HSE06-D3(BJ)//r²SCAN+rVV10 predicts that the etch step (*O)SiF3 + HF(g) + HF(g) → *OH + HF(g) + SiF4(g) (HF breaking the last Si-O back bond, with a second HF as the proton's relay; once the site has reacted with 2 HF) on amorphous SiO2 with 4.1 F per nm² (at the Si that starts bonded to F at 1.56, F at 1.57, F at 1.57 and O at 1.60 Å, whose 1.60 Å bond breaks, 1.45 nm² cell) (remark: r2SCAN+rVV10 missed its lab check on barriers; one patch of a glass that a learned potential made; one site of one small amorphous model; the surface is metastable, as it has a lower form) has an Ea (from the adsorbed state) of 1.37 eV, an ETS (relative to separated reactants) of 0.43 eV and an Ea,rev (from adsorbed products) of 0.89 eV.